DFT (r2SCAN) predicts that TiNb3P8 (Pm) has an energy of formation of -0.75 eV per atom.